Computed values

- Hg₂PBr (R3m, no. 160): PBE+D4 formation energy -0.13 eV per atom
- GaSc₂N₃ (P-3m1, no. 164), (10-10) surface plane, d_slab = 8.2 Å: PET-OMat-S (machine-learned potential) surface energy 2.48 J/m²
- H₄NF (P6₃mc, no. 186), C at the N position, substitution level 1/6: PBE net spin moment of the cell 1 μB, largest spin moment on one atom 0.259 μB
- InSbSe₃ (C2/m, no. 12), ultrathin sheet, 1 monolayer: r2SCAN+D3(BJ) work function 5.53 eV
- HfMgAs₂ (I-42d, no. 122): PBEsol electron effective mass 0.81 electron masses
- TiHf₂CN₂ (Imm2, no. 44), neutral interstitial B, 30 atoms per supercell: r2SCAN density of states within about 0.4 eV of the Fermi level 0.303 states/eV per atom
- Nb₂GeS (Imm2, no. 44): PBE mean Fermi velocity 3.354 10⁵ m/s
- GeSiO₄ (Cmmm, no. 65), (010) surface plane, d_slab = 12.3 Å: HSE06@PBE theoretical band gap 4.24 eV
- omega-titanium, (0001) surface plane, d_slab = 3.7 Å: PBEsol density of states within about 0.2 eV of the Fermi level 1.995 states/eV per atom
- AlIn₃P₄ (R3m, no. 160), Fe at the Al position, substitution level 1/4: LDA (remark: doubtful: the moment doesn't fit the electron count, so bands are partly filled on this k-mesh) theoretical gap between filled and empty levels 0.000 eV
- Ti4CN (I-4m2), (100) surface, 6.2 Å film: PBEsol work function 3.56 eV
- Ti3InN (Pm-3m): HSE06 theoretical band gap 0.00 eV